Compound & Space group & System & Theory & Remark & Result \\
\hline
Ir1 W1 & P4/mmm & (110) slab, film thickness 7.8 Å & DFT-PBEsol & - & surface formation energy 3.82 J m⁻² \\
Ga3 Pd2 Rh1 Sc3 & P$\bar{6}$2m & - & DFT-r2SCAN & - & density of electronic states g(E) within roughly 0.4 eV on either side of the Fermi level 0.587 states/eV per atom \\
Hf2Ge & I4/mcm & Pd substituting for Ge, 25% Pd & DFT (LDA) & - & density of electronic states g(E) within roughly 0.4 eV on either side of the Fermi level 0.689 states/eV per atom \\
Ag2 Ge1 Hg1 Se4 & I$\bar{4}$2m & (100) slab, film thickness 11.8 Å & DFT-PBEsol & - & ionization potential 5.87 eV \\
D022 vanadium trialuminide & I4/mmm & $\mathrm{Ag_{V}}$ center, 1 of 9 replaced & DFT-HSE06 & - & substitutional energy 2.62 eV \\
Mg4Rh2AuCu & R-3m & neutral Mg vacancy (8-fold site), 32-atom cell & DFT-r2SCAN & - & density of electronic states g(E) within roughly 0.4 eV on either side of the Fermi level 0.351 states/eV per atom \\
hafnium germanate & P$\bar{4}$2$_{1}$m & (100) slab, film thickness 6.9 Å & DFT-HSE06 & - & calculated direct band gap 5.016 eV \\
Cu1 In4 Pt2 & R$\bar{3}$m & $\mathrm{Pd_{Pt}}$ center, 1 of 8 replaced & DFT-r2SCAN & - & unit-cell edge length a 4.305 Å; lattice parameter c 27.18 Å; average distance from the dopant site to its 8 nearest neighbors 2.740 Å; per-atom volume change ΔV/V$_{0}$ -0.086 % \\
Pd3 Pt1 W2 & - & (110) film, slab thickness of about 9 Å, indexed in the ordered cell, Pd atoms nearest the surface replaced with Ni & DFT-PBEsol & - & workfunction 5.15 eV \\
Ca1 O4 Y1 & Cm & (010) slab, film thickness 5.6 Å & DFT-PBEsol & - & surface formation energy 0.99 J m⁻² \\
Zr3SiO8 & I-42m & - & DFT-HSE06 & - & calculated widest gap in the density of states around E$_{F}$ 5.677 eV; calculated energy gap between occupied and unoccupied states 5.677 eV \\
Cu3 Ni2 Pt1 & Cm & $\mathrm{Pt_{Cu}}^{0}$ center (site 3 of 3), 36-atom host supercell & DFT-r2SCAN & doubtful: the cells may be in different spin or electronic states, so their differences needn't come from the stated change & density of electronic states g(E) within roughly 0.4 eV on either side of the Fermi level 0.785 states/eV per atom; net spin magnetisation per cell 7.45 μB \\